Pd$_{7}$Ag (Fm-3m, No. 225)
functional: LAK
average DOS within approximately ±0.2 eV of the Fermi level: 1.485 states/eV per atom

MnCo$_{3}$ (P6$_{3}$/mmc, No. 194)
functional: hybrid DFT (HSE06)
theoretical bandgap energy: 0.00 eV